Calculated properties

o-phase Hf0.5Zr0.5O2(100) on an amorphous SiO2 layer, Si atom (bonded to 4 O at 1.60 to 1.68 Å; 2.3 Å from the defect's centre; 2.9 Å into the amorphous SiO2 from the interface) at an O vacancy (charge +2; 4.6 Å into the amorphous SiO2 from the interface) in a stack by PBEsol ΔSCF on HSE06 geometries (remark: atoms' shifts narrowly missed their lab check; one small model of the interface; the alloy is an ordered stand-in; atoms move off their sites; the frozen core made Si's shifts 12% too large in test molecules) => Si 2p core-electron binding energy shift (ΔCEBE), zeroed at the interior average of the amorphous SiO2 film without the defect 0.51 eV, Si 2p binding energy shift due to initial-state effects, relative to the line averaged over the interior of the amorphous SiO2 before the defect is introduced 0.71 eV, total minus initial-state Si 2p BE shift, both measured from the mean line inside the amorphous SiO2 with the defect absent -0.20 eV
bare Ru(0001), band of the bend of CH bonded to two C and Ru (mixed with the bend of NH bonded to C and Ru; the 3rd highest in wavenumber of 7 such; one mode per cell) at the reacting site after the step aniline → NHPh* + H* (aniline dissociates at a bond to H), 1.0 nm² cell by DFT (PBEsol) (remark: not checked against measurements; the product may have lower forms) => infrared intensity per cell for polarization perpendicular to the surface 0.4 km/mol